formula & space group & case & method & remark & m$_e$* [m₀] \\
\hline
AlCuF$_4$ & No. 215 & at 4 GPa & mBJ & - & 0.64 \\
Zn$_2$PbO$_3$ & No. 71 & - & HSE06 hybrid DFT & - & 0.81 \\
NaBiTi2O6 & R3 & - & DFT (PBEsol) & doubtful & 1.51 \\
CdLiAgSiS$_4$ & No. 82 & - & HSE06 hybrid DFT & - & 0.27 \\
C$_8$H$_{20}$Cl$_4$Se$_2$Sn & No. 14 & at 1 GPa & r2SCAN+D3(BJ)-ATM & - & 1.81 \\
MgGaInO$_4$ & No. 160 & +1.6% equibiaxial strain in (0001) & DFT (PBEsol) & - & 0.24 \\
ZrCdSi$_2$O$_7$ & No. 5 & uniaxially strained by -4.5% along [100], zero transverse strain & r2SCAN meta-GGA & - & 0.58 \\
ThCs$_2$I$_6$ & No. 225 & - & PBEsol+SOC & - & 1.04 \\
Sn$_3$Ge$_3$Cl$_{16}$ & No. 1 & - & rVV10 & doubtful & 3.39 \\
C$_4$H$_3$N$_3$ & No. 7 & [001] axis strained uniaxially by +1.5% & r2SCAN+D3(BJ)-ATM & doubtful & 3.54 \\
C$_7$H$_3$ClN$_2$O$_2$ & No. 2 & +1.5% equibiaxial strain in (001) & r2SCAN+D3(BJ) & - & 8.98 \\
Na$_2$O & No. 136 & - & DFT (PBEsol) & - & 0.28 \\
Na$_5$HF$_4$ & No. 12 & - & DFT (PBEsol) & - & 0.70 \\
Cs$_2$GeCl$_5$Br & No. 107 & uniaxially strained by +3% along [001], zero transverse strain & r2SCAN meta-GGA & - & 0.66 \\
α-Mg$_2$C$_3$ & - & -2% equibiaxial strain in (001) & HSE06 hybrid DFT & - & 0.44 \\
Al$_3$CrHg$_2$O$_8$ & No. 166 & - & MS-B86bl & - & 0.24 \\
BiBr$_3$ & No. 14 & [010] axis strained uniaxially by +0.5% & vdW-DF2 & - & 0.65 \\
BiSb$_3$SeTe$_5$ & - & sheet & rSCAN & - & 0.11 \\
GaSiGe$_2$C$_3$N & No. 6 & - & DFT (PBEsol) & - & 0.36 \\
AlInSrS$_4$ & No. 125 & in the SrGaAlS$_4$ lattice & DFT (PBEsol) & - & 0.28 \\
C$_5$H$_6$N$_2$O$_4$ & No. 2 & at 3 GPa & PBEsol+D3(BJ) & doubtful & 2.70 \\
BiCd$_2$PO$_6$ & No. 36 & - & DFT-LDA & - & 1.01 \\
Ga$_2$HfF$_8$ & No. 12 & - & HSE06 hybrid DFT & doubtful & 1.00 \\
AlCr$_2$YO$_6$ & No. 146 & - & HSEsol & doubtful & 1.57 \\
GaHg$_2$NaSe$_3$S & No. 8 & - & r2SCAN meta-GGA & - & 0.10 \\
MgSbTe$_2$Br & No. 12 & - & DFT (PBEsol) & - & 0.21 \\
CaC$_2$ & No. 139 & +1.5% equibiaxial strain in (001) & DFT (PBEsol) & - & 0.44 \\
C$_4$H$_4$N$_8$ & No. 14 & - & r2SCAN+D4 & - & 1.64 \\
C$_{26}$H$_{10}$F$_2$N$_4$S$_2$ & No. 2 & at 2 GPa & LAK & - & 1.05 \\
Zn$_3$Mg$_3$SeTe$_5$ & No. 156 & - & DFT-LDA & - & 0.18 \\
BaP$_2$O$_4$H$_4$ & No. 68 & uniaxially strained by +1% along [001], zero transverse strain & r2SCAN+D4 & - & 0.72 \\
C$_{10}$H$_8$N$_2$ & No. 14 & - & HSE06+D3(BJ) & - & 4.04 \\